r²SCAN+rVV10 predicts that Sm3Mg2N5S2 (space group P4mm) (remark: 4f moments left out) has a magnetic moment per atom of 0.00 Bohr magnetons per atom.

r²SCAN+U gives Sr5Co2Fe2O11 (space group Aea2) a density ρ of 5.22 g/cm3 and a decomposition energy ΔE_d (compound minus competing phases) of 21 meV atom⁻¹.

r²SCAN+U predicts that FeGaIrO6 (space group No. 65) has a magnetic moment per atom of 0.33 Bohr magnetons per atom.

r²SCAN+U+rVV10 gives FeMoCl6 (space group No. 146) a maximum local magnetic moment of 4.04 μB, a magnetization of 0.12 T and an energy advantage of parallel spin alignment over the best alternative arrangement of -41.6 meV per magnetic atom.

PBEsol+DMFT at 600 K with a fixed double counting, paramagnetic gives CrFeAs2 (space group No. 11) (double counting: fixed, kelvin: 600) a band gap of the paramagnetic state from DMFT of 0.0 eV, a DMFT persistent local moment of 2.7 μB and an equal-time local moment from DMFT of 3.18 μB.

HSE06 hybrid DFT gives NaLiO (space group No. 198) a computed energy gap of 4.22 eV.

DFT (PBE) predicts that sodium tetrathiotantalate (space group No. 161) has an E_f of -1.14 eV/atom.

r2SCAN meta-GGA gives SmAu2Ge2 (space group No. 139) a smallest principal value of the plasma frequency tensor of 5.05 eV, a free-carrier plasma frequency along the direction where it is highest of 5.47 eV, an RMS Fermi velocity v_F,rms of 9.22 10⁵ m/s, a ρ_0λ of 17.1 10⁻¹⁶ Ω m², a (ρλ)_min (best transport axis) of 15.0 10⁻¹⁶ Ω m² and a worst-axis ρλ product of 18.4 10⁻¹⁶ Ω m².

HSE06 hybrid DFT gives MnRuO4 (space group No. 109) a magnetic moment per atom of 0.00 Bohr magnetons per atom.

r²SCAN+rVV10 gives CsLiWS4 (space group No. 82) a magnetic moment per atom of 0.00 Bohr magnetons per atom.

HSE06 hybrid DFT gives rock-salt CsH (space group Fm-3m) a computed energy gap of 3.26 eV. In the lab, it shows a band gap of 4.4 eV (at zero pressure).

r2SCAN meta-GGA gives CoCr2Se4 (space group Fd-3m) a computed E_g (direct) of 0.63 eV.

HSE06 hybrid DFT gives NbO2I (space group No. 40) a computed energy gap of 1.57 eV.

r2SCAN meta-GGA gives MgRh6Si4 (space group No. 187) a shear modulus of 84 GPa and a Young's modulus of 224 GPa.

r²SCAN+rVV10 predicts that Pt2GaBr7 (space group No. 12) has a magnetic moment per atom of 0.00 Bohr magnetons per atom.

DFT (PBE) predicts that La3Cr2Ta2O12 (space group No. 1) has a maximum local magnetic moment of 2.11 μB, a magnetization of 0.24 T, a spin polarization ratio at the Fermi energy (absolute value) of 100 % and an energy advantage of parallel spin alignment over the best alternative arrangement of 15 meV per magnetic atom.